compound	space group	method	ħω_p [eV]	rms band velocity at the Fermi level [×10⁵ m/s]	resistivity–mean free path product (ρλ) [×10⁻¹⁶ Ω m²]	minimum unscreened plasma frequency [eV]	maximum plasma frequency [eV]	ρλ along the most favorable axis [×10⁻¹⁶ Ω m²]
B1 Pd2 Pt4 Y2	I4/mmm	r2SCAN meta-GGA	3.40	4.03	19.8	3.21	3.73	18.2
Al1 Mo6 V2	C2/m	r2SCAN meta-GGA	3.37	2.92	14.0	2.88	3.66	12.1
Au1 La6 Te5	C2/m	r2SCAN+rVV10	1.91	2.89	42.6	1.79	2.01	37.5
Ca1 Ga1 Pd1 Sr1	Amm2	r2SCAN meta-GGA	4.12	5.62	17.6	2.46	5.31	11.2
B2 Fe1 Mn1 Y1	I-4m2	r2SCAN meta-GGA	3.20	3.35	17.1	1.81	3.71	13.1
N5 Zr4	I4/m	r2SCAN meta-GGA	3.42	5.57	23.9	3.27	3.71	21.7
Ba1 Ca1 Sn3	Cmcm	r2SCAN meta-GGA	2.89	5.84	36.2	1.69	3.51	25.4
Au1 Ni2 Zr1	I-4m2	r2SCAN meta-GGA	4.20	5.77	16.7	3.36	4.56	14.0
Ba2 Cu1 Hf1 S5	Cmc2₁	r2SCAN+rVV10	1.59	2.56	51.8	0.39	2.41	23.3
Y4As3	R-3m	r2SCAN+rVV10	1.92	2.86	43.9	1.63	2.04	39.9
Al2 Ca3 Cu2	Pbcm	r2SCAN meta-GGA	2.08	2.82	34.5	1.63	2.66	23.2
SnP2	Cmmm	r2SCAN meta-GGA	5.44	8.64	15.3	5.00	5.70	13.6